1. Si-O bond breaking in SiH(CH3)2-OSiH3 by acid hydrolysis with aqueous H3O⁺, as a cluster model of a silylated oxide or low-k film, 3 additional explicit H₂O, etchant at 1 mol L⁻¹, associative reaction path: PBE0-D3(BJ)/SMD//B3LYP-D4 (remark: this method missed its lab check; in ωB97M-V/SMD it lies below a neighboring minimum, so is no barrier from that side; probably too high, as the hydronium must stay beside the bond) ΔG_TS1 vs. isolated reactants (Si–O bond making plus 2 H transfers, T = 25 °C) 82.8 kJ mol⁻¹, relative free energy of TS2 at 25 °C (Si-O cleavage, separated reactants taken as zero) 71.8 kJ mol⁻¹
2. OH/H-terminated Si(100)-(2×1) (one of each per dimer, all OH on the same side of the dimer row), C atom (in a molecule with no bond to the surface; bonded to 3 H and N; one of 2 alike) of intact adsorbed HNMe2, coverage 0.85 × 10¹⁴ cm⁻²: r2SCAN ΔSCF on r2SCAN+rVV10 geometries (remark: not checked against measurements; the surface is metastable, as it has a lower form) core-level C 1s binding-energy shift relative to C bonded to 3 H and N in gaseous HNMe2 -0.97 eV, initial-state part of the C 1s shift (relative to C bonded to 3 H and N in gaseous HNMe2) 0.53 eV, final-state (screening) part of the C 1s shift (relative to C bonded to 3 H and N in gaseous HNMe2) -1.50 eV
3. HfZrO4 in Pc, W on Hf's site next to Y on Hf's site, polar orthorhombic phase, Hf and Zr in alternate (001) planes, charge -1, spin 1, about C1 symmetry, nucleus: Zr with 7 O at 2.05 to 2.24 Å, 3.43 Å from the atom with the most spin: DD-PBE0 on HSE06 geometries (remark: hardly checked against measurements for such a metal; the isotropic part is numerically unsure by about 3 MHz; the isotropic part lacks core polarization) ⁹¹Zr isotropic hyperfine coupling constant -8.24 MHz
4. gaseous Rh(hfac)(CO), name: carbonyl(hexafluoroacetylacetonato)rhodium: G0W0@ωB97X-D3(BJ)//ωB97X-D3(BJ) (remark: not checked against measurements) IE of occupied level 13, numbered from the top with degenerate levels merged 16.0 eV, IE of occupied level 14, numbered from the top with degenerate levels merged 16.1 eV, IE of occupied level 15, numbered from the top with degenerate levels merged 16.1 eV, IE of occupied level 16, numbered from the top with degenerate levels merged 16.3 eV, IE of occupied level 17, numbered from the top with degenerate levels merged 16.9 eV, IE of occupied level 18, numbered from the top with degenerate levels merged 17.0 eV